the gas-phase silylation Ni(CH2CHCH2)Cp + SiH4 → Ni(CH2CHCH2)(SiH3) + CpH was studied in ωB97X-D3(BJ), where its Δ_rS(298 K, 1 bar) equals 50.4 J/(mol K) and its ΣZPE(products) − ΣZPE(reactants) equals 4.1 kJ/mol.